First-principles data

formula	symmetry	method	result
hafnium zirconium tin carbide HfZrSnC	P6₃mc, No. 186	PBEsol	elastic stiffness constant C33 261.5 GPa; elastic stiffness constant C44 100.8 GPa; polycrystalline Poisson's ratio ν (Hill average) 0.234; polycrystalline longitudinal sound velocity 5.284 km s⁻¹; polycrystalline transverse sound velocity 3.115 km s⁻¹; Debye temperature from elastic wave velocities 397.5 K
ordered In₀.₂Al₀.₈P	I4̄, No. 82	SevenNet-l3i5 (machine-learned potential)	elastic stiffness constant C44 52.02 GPa; polycrystalline Poisson's ratio ν (Hill average) 0.281; hardness (Vickers, empirical estimate) 5.826 GPa; polycrystalline longitudinal sound velocity 6.646 km s⁻¹; polycrystalline transverse sound velocity 3.665 km s⁻¹; Debye temperature from elastic wave velocities 435.1 K
BaSrY2Se6	Cm	PBEsol	lowest ω_opt(Γ) (< 0 if imaginary) 48.15 1/cm; average high-frequency dielectric constant 6.973; n∞ (orientational average) 2.641
niobium gold gallium carbide Nb₄AuGaC₂	P6̄m2, No. 187	PBEsol	N(E) within ~0.2 eV of EF 0.370 states/eV per atom; G_VRH 104.7 GPa; isotropic Young's modulus in the Voigt–Reuss–Hill (VRH) scheme 268.2 GPa; elastic stiffness constant C11 341.1 GPa; elastic stiffness constant C12 122.2 GPa; elastic stiffness constant C13 148.3 GPa